Calculated properties

## SrGa₂P₂ (strontium gallium phosphide) (space group P6₃/mmc)
hybrid DFT (HSE06) results
theoretical band-gap energy: 0.64 eV